Calculated properties

When Cs2TeO4 (cesium tellurate) (#139) is calculated with HSE06 (remark: doubtful: two programs disagree under PBEsol), the computed band gap Eg is 2.8 eV.
We ran r²SCAN on InTi3 (#221) and found that its formation enthalpy is -0.2 eV/atom.
When Nb2Pt3 (#139) (at the lattice parameters of Hf2Pt3) is calculated with SCAN+rVV10, the DOS within ~0.2 eV of EF is 0.863 states/eV per atom.
We ran r²SCAN on Al4Co4Ge3Si (#107) and found that its net spin moment is 0.2 Bohr magnetons per atom.
We ran PBEsol on AuLaSi (#119) and found that its DOS within ~0.2 eV of EF is 0.687 states/eV per atom, its isotropic shear modulus μ (Hill approximation) is 32.99 GPa, its Hill-averaged Young's modulus is 89.07 GPa, its C11 is 120.1 GPa, its C12 is 89.63 GPa and its C13 is 74.88 GPa.
We ran PET-MAD-S 1.6 (machine-learned potential) on ZrTiSi2 (Pmn21) and found that its isotropic shear modulus μ (Hill approximation) is 90.73 GPa, its Hill-averaged Young's modulus is 221.4 GPa, its isotropic Poisson ratio (VRH) is 0.220, its longitudinal sound velocity vl (polycrystalline) is 7.124 km/s, its isotropic aggregate VS is 4.267 km/s and its Debye temperature from elastic constants is 554.8 K.
We ran WC on Rh2TiZn (#225) and found that its DOS within ~0.2 eV of EF is 0.163 states/eV per atom and its mean Fermi velocity ⟨vF⟩ is 4.400 10⁵ m/s.
When SiSn3 (#51) is calculated with GFN1-xTB (tight binding) (remark: without LO-TO splitting), the top zone-centre optical mode is 344 cm^-1.
We ran LDA on BaSrCaFeO6 (F-43m) and found that its DOS within ~0.2 eV of EF is 0.402 states/eV per atom, its spin polarization P close to the Fermi level is -84.79 % and its maximum atom-resolved spin moment is 2.248 μ_B.
When Cu4RhTa (#216) is calculated with r²SCAN, the formation enthalpy is -0.2 eV/atom.
When LaRhRu (#74) is calculated with r²SCAN, the average volume per atom is 19 Å3/atom.
When Ba3O7Sr4 (#71) (under uniaxial strain of -1.2% in the [001] direction) is calculated with r²SCAN, the a is 3.777 Å, the unit-cell edge length b is 5.350 Å, the unit cell dimension c is 26.15 Å, the calculated density is 5.495 g cm⁻³, the average nearest-neighbor distance is 2.604 Å and the minimum first-shell distance around Sr is 2.512 Å.
When Cs2HfNa2SSe3 (#1) is calculated with HSE06, the computed min. direct gap is 3.751 eV.
When BrCl4Cs2ITe (#107) is calculated with r2SCAN+D3(BJ)-ATM, the average electronic part of the relative permittivity is 3.633, the static refractive index n(0) averaged over directions is 1.906 and the Δn (ne − no) is 0.174.
We ran LDA on CdMgSe2 (#115) ((100)-plane biaxial strain: +1.5%) and found that its strain energy is 2.771 meV atom⁻¹ and its mean in-plane stress σ∥ (positive = tensile) is 1.198 GPa.
When Al6AsP5 (#156) is calculated with BEEF-vdW, the harmonic mean of the directional hole effective masses is 0.402 m_e.
We ran HSE12 on Mo2Ru (#123) and found that its DOS within ~0.2 eV of EF is 0.756 states/eV per atom.
When CdSi2SrZn (#119) is calculated with r²SCAN, the product of resistivity and electron mean free path along the c direction is 41.51 10⁻¹⁶ Ω m².
When Br2I4InNaSr2 (#1) is calculated with GAM, the harmonic mean of the directional hole effective masses is 3.497 m_e.
We ran PET-MAD-S 1.6 (machine-learned potential) on As4Ga5Sb (#119) (remark: without LO-TO splitting) and found that its top zone-centre optical mode is 271 cm^-1.
When PtCo2 (Cmcm) is calculated with HSE03, the net spin moment is 1.6 Bohr magnetons per atom.
When Ni3YZn2 (#65) is calculated with r2SCAN-L (remark: doubtful: it includes the strain energy of another functional's geometry), the formation enthalpy is -0.4 eV/atom.
We ran PBEsol on AlB2N2P (#119) (remark: doubtful) and found that its average electronic part of the relative permittivity is 7.411 and its static refractive index n(0) averaged over directions is 2.722.
When In2AlGa3P4Sb2 (Cm) is calculated with r²SCAN, the calculated density is 4.624 g cm⁻³, the average nearest-neighbor distance is 2.464 Å, the a is 18.05 Å, the unit-cell edge length b is 4.119 Å, the unit cell dimension c is 8.290 Å and the cell angle beta (conventional cell) is 103.8 deg.